Computed values

When Pb2HgLi (P4mm, tetragonal) is calculated with r²SCAN, the atomic volume is 25 A^3/atom.

We ran r2SCAN+U on MnCeCl3F3 (Cc, monoclinic) and found that its atomic volume is 22 A^3/atom.

We ran r2SCAN+rVV10 on SnSc2Se5 (P-1, triclinic) and found that its atomic volume is 25 A^3/atom.

We ran r²SCAN on Al6Au5SmNa (I4mm, tetragonal) and found that its atomic volume is 20 A^3/atom.

When NbLa2O4 (I4/m, tetragonal) is calculated with r²SCAN, the atomic volume is 17 A^3/atom.

We ran r²SCAN on MnIr2B2 (P-3m1) and found that its atomic volume is 12 A^3/atom.

We ran r2SCAN+rVV10 on Ni2TlTe3 (P-3m1, trigonal) and found that its atomic volume is 24 A^3/atom.

When SnPbSr (P2/m, monoclinic) is calculated with r2SCAN+rVV10, the atomic volume is 33 A^3/atom.

When ZnAl2TaS6 (P2/c) is calculated with r2SCAN+rVV10, the atomic volume is 18 A^3/atom.

We ran r2SCAN+U on CuCaO2 (Cmcm, orthorhombic) and found that its atomic volume is 12 A^3/atom.

We ran r²SCAN on VSr2O4F (P21/c, monoclinic) and found that its atomic volume is 16 A^3/atom.

We ran r²SCAN on Ga2Co3Nd (Cmmm, orthorhombic) and found that its atomic volume is 16 A^3/atom.